At the r²SCAN level, an O atom (bonded to 1 In, 1 Ga and 2 Zn; 2.59 Å from the defect) at an O vacancy holding one H (charge -1; as H on metal; the missing O was bonded to 1 In, 1 Ga and 1 Zn; nearest metals In at 1.7 Å, In at 2.0 Å, In at 2.3 Å, Zn at 2.3 Å and Zn at 3.7 Å) in amorphous In-Ga-Zn oxide (In:Ga:Zn = 5:1:6) (remark: not checked against measurements; a learned potential made the glass; the structure isn't a minimum in HSE06; metals trap two of the electrons, and in HSE06 such forms are almost never as stable as charge +1; without the cell's charged background, about 0.2 eV higher per unit of positive charge; with the core hole its sign may differ) shows an O 1s binding energy shift without final-state effects, relative to the O average in the defect-free film of 0.32 eV and an initial-state ΔBE(O 1s) vs. the same atom without the defect of 0.08 eV.
At the r²SCAN+rVV10 level, the reaction H(g) + H* → H2(g) (abstraction by a radical) at a surface Al atom on H-covered AlN(0001) (H on three top atoms in four, 1.00 nm² cell) shows a ΔZPE of reaction (separated reactants → separated products) of 0.07 eV.
At the r²SCAN+rVV10//rev-vdW-DF2 level, the reaction MoCp(CO)2(NO)* → Mo(CO)2(NO)* + (Cp)* on Mo(110) precovered with 1.7 (Cp) per nm² (A = 1.75 nm²) (remark: the same calculation in rev-vdW-DF2 missed its lab check on clean surfaces' barriers; an adsorbed state may be short-lived; it may split as it lands; the barrier may be too high, as the path starts above the reactants' lowest state) shows an activation barrier relative to the adsorbed reactant of 3.03 eV.
At the r²SCAN level, an O atom (neighbours Ga at 2.04 Å (which has 5 O), In at 2.09 Å (5 O), In at 2.19 Å (6 O), In at 2.32 Å (4 O); 2.78 Å from the defect) at an O vacancy (charge +1; the missing O was bonded to 1 In, 1 Ga and 1 Zn; nearest metals In at 2.0 Å, Zn at 2.0 Å, Ga at 2.6 Å, Ga at 3.2 Å and In at 3.8 Å) in amorphous InGaZnO4 (cooled at 3 K/ps) (remark: not checked against measurements; a learned potential made the glass; it may ionize in a larger cell; this form is never the stable one in HSE06) shows an isotropic hyperfine interaction constant of the ¹⁷O nucleus of -57.5 MHz, a principal value of A(¹⁷O) with the smallest magnitude of -51.9 MHz, an intermediate-magnitude ¹⁷O A-tensor principal component of -51.9 MHz and a largest-magnitude principal component of the oxygen-17 hyperfine interaction of -68.6 MHz.
At the r²SCAN + Boltzmann transport with electron-phonon scattering level, cubic In$_2$RhLi in Fm$\bar{3}$m (remark: this method missed its lab check on Hall coefficients for a constant mean free path) shows an ordinary R$_H$ at 295 K (low-field limit, negative if electron-like) of 1.07 ×10⁻¹⁰ m³/C and a Hall mobility limited by electron-phonon scattering at T = 295 K of 12 cm²/Vs.
According to scalar-relativistic MP2, a free pair of neutral krypton and cesium atoms (lowest electronic state found, relative to the separated-atom limit) (remark: not checked against measurements) has an interaction potential at an internuclear distance of 2.6 Å of 1.842 eV, an interaction potential at an internuclear distance of 2.8 Å of 0.964 eV, an interaction potential at an internuclear distance of 3 Å of 0.500 eV, an interaction potential at an internuclear distance of 3.25 Å of 0.222 eV, an interaction potential at an internuclear distance of 3.5 Å of 0.103 eV and an interaction potential at an internuclear distance of 3.75 Å of 0.053 eV.
At the ωB97M-V//ωB97X-D3(BJ) level, the gas-phase dissociation GeF2(OH)⁻ → GeF2 + OH⁻ (remark: not checked against measurements) shows a dissociation energy (T = 0 K) of 3.50 eV.
According to r²SCAN+rVV10 on r²SCAN geometries, an extra Pb atom in amorphous Si3N4 (charge 0, mean over cells) (remark: not checked against measurements; a learned potential made the glass; the guest binds to a flaw of the glass in some cells; a lower path may be missing) has an overall barrier to travel 10 Å from the most stable position of 7.09 eV.
At the r²SCAN+rVV10 level, Al-doped rutile TiO$_2$ with 2 Al replacing Ti and 1 O vacancy per 12 formula units (SG P1, 1 SQS cell, unstressed) (remark: not checked against measurements) shows a normalized projection of the VBM onto O atoms of 0.98, a Ti contribution to the conduction band minimum of 0.94 and an O contribution to the conduction band minimum of 0.06.
At the r²SCAN-D4//ωB97X-D3(BJ) level, the gas-phase dissociative electron attachment e⁻ + Si(NMe2)3(OMe) → Si(NMe2)3⁻ + OCH3 (remark: not checked against measurements) shows a thermodynamic threshold energy at 0 K of 3.93 eV.
According to GGA-PBEsol, randomly distributed Al vacancies in rhombohedral MoAl$_5$ in R$\bar{3}$c (concentration 8% on the aluminum sublattice, 6.2 per 100 sites overall) (remark: many defects may have changed form on relaxing) has a closest Mo···Mo contact of 4.64 angstrom, a minimum Mo–Al nearest-neighbor distance of 2.54 angstrom and a closest Al···Al contact of 2.56 angstrom.
According to rev-vdW-DF2, a single Ag adatom on Ru(0001), with a full layer of H in fcc hollows (remark: the same calculation in r2SCAN+rVV10 missed its lab check on metal adatoms) has an atomic adsorption energy with respect to the isolated atom (negative means binding) of -1.719 eV.
According to ωB97M-V//r²SCAN+rVV10, the reaction [C4H9O3P]H* + HfI4 → [C4H9O3P]HfI3* + HI at a full inhibitor layer of butylphosphonic acid (bound by BuPO3H2 + OH* → PC4H10O3* + H2O; 3.4 per nm²), less one molecule per cell, on a-SiO$_2$ with an OH site density of 4.1 sites/nm² (supercell area of 1.45 nm²) (remark: not checked against measurements; from a constrained structure, not a true saddle; one patch of a glass that a learned potential made; the products lie above the transition state; the slab has a lower form) has a ΔE$_{TS}$ (vs. separated reactants) of -2.02 eV.
According to ωB97M-V//ωB97X-D3(BJ), gaseous RuFCl⁺ (quartet, cation of: chlorofluororuthenium) (remark: the doublet is spin-contaminated, so the true gap may differ much) has an electronic energy difference E(doublet) − E(quartet) of 0.47 eV.
At the r²SCAN level, Ce on Zr's site in ZrO2 in Pca21 (remark: this charge state isn't settled) shows a d$_{min}$(Ce–O), q = -3 of 2.23 angstrom and a Ce displacement from the ideal lattice site, charge state -3 of 0.21 angstrom.
According to RPBE ΔSCF on r²SCAN+rVV10 geometries, an N atom (bonded to H and 2 C) of intact adsorbed imidazole on clean (100)-oriented TiN surface (adsorbate coverage of 0.86 per nm²) (remark: its lab check passed, but had no case like this; the hole is probably overscreened in this small cell; a charge-transfer final state, so the main line may lie higher) has a N 1s core-level binding energy relative to E$_F$ (calibrated against one experimental peak) of 401.73 eV and a binding energy offset of the nitrogen 1s photoemission peak from the substrate's own peak of 4.51 eV.
According to r²SCAN, an O atom (bonded to 3 In; 3.34 Å from the defect) at an O vacancy (charge 0; the missing O was bonded to 2 In and 1 Ga; nearest metals In at 1.7 Å, In at 1.9 Å, Ga at 2.3 Å, In at 3.3 Å and In at 3.7 Å) in amorphous phase of In-Ga-Zn-O with 3:1:2 cation stoichiometry (remark: not checked against measurements; a learned potential made the glass; it may ionize in a larger cell; with the core hole its sign may differ) has an O 1s binding energy shift without final-state effects, relative to the O average in the defect-free film of -0.31 eV and an initial-state ΔBE(O 1s) vs. the same atom without the defect of -0.23 eV.
According to r²SCAN+rVV10, SiMe3Cl adsorbed on hydroxylated wurtzite ZnO(0001), with 5.6 bridging OH per nm² (coverage 0.92 per nm², intact) (remark: the slab has an unscreened polarization field; at best metastable, as a reacted form is lower in r2SCAN+rVV10) has a net charge of the adsorbed species by Bader partitioning of -0.03 e and a vacuum energy level shift on adsorption of 0.25 eV.
At the rev-vdW-DF2 level, β-nickel monoaluminide (remark: not checked against measurements) shows a Δ$_f$G at T = 200 °C within the harmonic approximation of -0.651 eV atom⁻¹, a Δ$_f$G at T = 300 °C within the harmonic approximation of -0.650 eV atom⁻¹ and a Δ$_f$G at T = 400 °C within the harmonic approximation of -0.649 eV atom⁻¹.
According to GGA-PBEsol, anatase-type TiO$_2$ ((112) film, -2% epitaxial strain, C2/c phase, ideal anatase axes, a ≤ b, monodomain, at constant strain and T = 0 K) (remark: the same calculation in r2SCAN+rVV10 missed its lab check) has an out-of-plane differential permittivity averaged over fields from −1 to +1 MV/cm of 59.5, an out-of-plane ΔP at 1 MV/cm of 5.18 μC/cm² and an energy density ∫E dP on charging to 1 MV/cm along the surface normal of 2.58 J/cm³.
At the r²SCAN+rVV10 level, ZrO$_2$ + 3.12 at.% Mg (cation basis), orthorhombic Pbca, antipolar, with 1.56% of O sites empty to balance the dopant charge (epitaxial constraint: polar phase (001), biaxial strain -1%, orientation of lowest energy for this phase, 1 SQS, Zr$_{31}$MgO$_{63}$) shows an effective coordination number around Mg of 5.8, an average bond length l$_{av}$ of Mg of 2.122 angstrom, an effective coordination number around Zr of 6.7, an average bond length l$_{av}$ of Zr of 2.140 angstrom, an effective coordination number around O of 3.4 and an average bond length l$_{av}$ of O of 2.138 angstrom.
According to ωB97M(2)//PBE0-D3(BJ), the gas-phase reaction Bi(OEt)3 → BiH(OEt)2 + MeCHO (remark: not checked against measurements) has a one-step enthalpy of the transition state relative to the reactants at 298 K of 160.4 kJ mol⁻¹.
According to transition-state theory on ωB97M-V//r²SCAN+rVV10, methylsilane adsorbed on Si$_{0.5}$Ge$_{0.5}$(100)-(2×1):H (1 H per dimer atom) (supercell area of 1.22 nm²) (remark: not checked against measurements; one random arrangement of the alloy) has a base-10 logarithm of the rate constant for desorption of the intact molecule in s⁻¹ at 150 °C of 12.1, a base-10 logarithm of the rate constant for desorption of the intact molecule in s⁻¹ at 250 °C of 12.7 and a base-10 logarithm of the rate constant for desorption of the intact molecule in s⁻¹ at 350 °C of 13.0.
According to HISS, a dangling bond on an As atom bonded to two Ga and one Al, close to the interface of As-terminated GaAs(001) with Al$_2$O$_3$ (1.0 Å into the GaAs from interface 2, the lower As-terminated (001) face of GaAs against Al2O3, total charge 0, reaction: among the atoms of As• + HF, a step that breaks As-H and Al-F and forms As-H and Al-F) (remark: one path at one site in one model; a more direct path may be much lower; the dangling bond's spin starts on another atom; an end point may not be fully relaxed; more than one step, with one saddle converged; not checked against measurements) has an E$_a$,fwd of 1.92 eV and a backward barrier of 0.76 eV.
At the rev-vdW-DF2 level, Zn in place of one Ni atom 4.0 Å below the ferromagnetic Ni(111) surface (remark: this method missed its lab check on pure metals) shows a substitution energy ΔE$_{sub}$ (Zn source: solid Zn, Ni sink: bulk ferromagnetic Ni) of -0.39 eV.
At the r²SCAN ΔSCF on r²SCAN+rVV10 geometries level, a surface Hf atom (bonded to 7 O; 1.6 Å below the adsorbate-free surface's top heavy atom) beside reacted HF (split into F (on Hf) and H (on O)) on hydroxylated monoclinic HfO$_2$($\bar{1}$11) surface (2.3 terminal OH/nm², 2.3 bridging OH/nm²) (adsorbate coverage of 0.76 per nm²) (remark: its lab check passed, but had no case like this; other products may be lower; less sure for a transition metal in a compound) shows a binding energy offset of the hafnium 4f7/2 photoemission peak from the substrate's own peak of 0.30 eV, an initial-state component of the Hf 4f7/2 binding energy shift with respect to the substrate line of 0.12 eV and a final-state term of ΔE$_B$(Hf 4f7/2) relative to the substrate peak of 0.18 eV.
According to PBE0-D3(BJ)//ωB97X-D3(BJ), the gas-phase ion-pair formation e⁻ + Ru(EtCp)(CO)2 → Ru(CO)2⁺ + EtCp⁻ + e⁻ (remark: not checked against measurements) has a thermodynamic threshold energy at 0 K of 9.90 eV.
According to DD-PBE0 on r²SCAN+rVV10 geometries, perovskite-phase LaScO$_3$ (P21/m phase, (001) film, biaxial strain of +1%) (remark: not checked against measurements) has a calculated band-gap energy of 6.05 eV.
According to ωB97M-V//ωB97X-D3(BJ), the gas-phase dissociation Ir(CO)(CNMe)⁺ → Ir(CNMe)⁺ + CO (CNMe: methyl isocyanide) (remark: not checked against measurements; a ground state's spin is unsure; the ion may have a lower form) has a dissociation energy (T = 0 K) of 1.86 eV.
At the PBE0-D3(BJ)//ωB97X-D3(BJ) level, the gas-phase reaction MoCl5 + Si(NH2)4 → Mo(NH2)Cl4 + SiCl(NH2)3 (second reactant: a molecular model of an amino group; surface modeled: silicon nitride) (remark: not checked against measurements; a lower saddle may exist) shows an enthalpic barrier at 298 K from infinitely separated reactants along the doublet reaction path of -7.0 kJ mol⁻¹.
At the ωB97M-V//r²SCAN+rVV10 level, the reaction H* → H(g) (desorption of a radical) at a surface C atom on H-covered 4H-SiC(000$\bar{1}$) (surface supercell of 0.98 nm²) (remark: not checked against measurements) shows a desorption energy (E$_{des}$) of 4.67 eV.
According to rev-vdW-DF2//r²SCAN+rVV10, the reaction [C5H7O2]* + Mo(C6H6)2 → [C5H7O2]Mo(C6H6)* + C6H6 at a full inhibitor layer of acetylacetone (enol) (bound by Hacac + NH2* → C5H7O2* + NH3; 3.4 per nm²) on a-Si$_3$N$_4$ with 4.3 NH$_2$/nm² and 4.3 NH/nm² (supercell area of 1.16 nm²) (remark: not checked against measurements; a structure isn't fully relaxed; from a constrained structure, not a true saddle; its edge-sharing tetrahedra may be unusually reactive; one patch of a glass that a learned potential made; the slab has a lower form; the top may be a constrained point on the way into the layer) has a ΔE$_{TS}$ (vs. separated reactants) of 1.09 eV.